formula & case & theory & remark & net spin on all the Hf atoms [electrons] & net spin on all the O atoms [electrons] & net spin on all the Ti atoms [electrons] & net spin on all the Y atoms [electrons] \\
\hline
monoclinic HfO$_2$ & (Ti$_{\mathrm{Hf}}$–Y$_{\mathrm{Hf}}$) defect complex, spin-1/2 center with charge 0 and roughly C1 symmetry & r²SCAN on HSE06 geometries & a lower, rearranged state exists & -0.03 & 1.04 & -0.02 & 0.01 \\